Computed values

Within PET-OMat-S (machine-learned potential), Pb₄SSe₂Te [R3m] (+3% biaxial strain in the (11-20) plane) is found to have a ΔE vs. the undeformed cell of 9.075 meV/atom and a mean in-plane normal stress in the tension-positive convention of 1.467 GPa.